r²SCAN run on PtCo8 (I4/mmm, #139), Vac_{Co}^× (next to 10 Co and 2 Pt), cell size N_atoms = 27 finished: density of states within about 0.4 eV of the Fermi energy = 0.789 states/eV per atom, spin polarization around the Fermi energy = -63.86 %, total magnetic moment per cell = 45.07 μ_B, largest on-site spin moment = 2.070 μ_B
rVV10 run on Pt2TaSSe5 (Cm, #8), two-dimensional crystal, 1 layer thick finished: ΔHf = -0.3 eV atom⁻¹
PET-OMAD-S (machine-learned potential) run on 1T-TaS2 (P-3m1), sheet, 1 layer (remark: doubtful: it includes the strain energy of another functional's geometry) finished: ΔHf = -1.1 eV atom⁻¹
PBE0 run on magnesium orthosilicate (I4_1/amd, #141), Nb_{Mg}, 1 in every 8 substituted finished: calculated maximum gap around the Fermi energy = 3.336 eV, calculated energy gap between occupied and unoccupied states = 2.311 eV, total magnetic moment per cell = 2.999 μ_B, largest on-site spin moment = 2.083 μ_B [observed: undoped Mg2SiO4 (forsterite, Pnma): band gap 8.4 eV (single crystal)]
PBEsol run on MoWSSe3 (P2_1/m, #11), two-dimensional crystal, layer count 2 finished: electron affinity χ = 3.8 eV
optB88-vdW run on Mg5In2Ga (I4/mmm), (100) surface, 11.1 Å film finished: vacuum work function = 3.5 eV
PBEsol run on Al2InNAs2, film with its surfaces parallel to the (11-20) planes, about 8 Å thick, orientation given in the ordered crystal's axes, with phosphorus in place of the outermost arsenic finished: electron affinity χ = 4.5 eV
vdW-DF-cx run on SnSi3C (Cm) finished: density of states within about 0.4 eV of the Fermi energy = 0.164 states/eV per atom
PBEsol run on SrAg8Ga4 (P-1) finished: density of states within about 0.4 eV of the Fermi energy = 0.303 states/eV per atom
TM run on Zr3Hf2N4 (P-3m1, #164), (10-11) face, d_slab = 10.9 Å finished: vacuum work function = 3.5 eV
r²SCAN run on Co6PdNi (P3m1), (11-20) surface, 5.0 Å film finished: net magnetic moment μ = 1.6 μB/atom
r²SCAN run on Zn2NiCo11Ru2 (I4/mmm, #139) finished: density of states within about 0.4 eV of the Fermi energy = 0.865 states/eV per atom, spin polarization around the Fermi energy = -48.66 %, largest on-site spin moment = 1.892 μ_B
BLYP run on AgYSeTe (Cmm2, #35), Vac_{Y}^× (next to 4 Se and 2 Te), 32-site supercell, all Δμ = 0 relative to the elemental phases (remark: doubtful: it includes the strain energy of another functional's geometry) finished: formation energy E_f = 5.7 eV
HISS run on Pd4La2As3P (P-4m2, #115) finished: density of states within about 0.4 eV of the Fermi energy = 0.263 states/eV per atom
r2SCAN+SOC run on HfAuN (Pmmn), (010) surface, 10.1 Å film finished: vacuum work function = 4.0 eV
HISS run on 211 MAX phase AlNb2C, Pd_{Al}, 1 in every 8 substituted finished: density of states within about 0.4 eV of the Fermi energy = 0.331 states/eV per atom